DFT results

B33 ZrNi(010) surface, slab thickness = 9.9 Å by EAM (force field) => specific surface energy 2.03 J m⁻²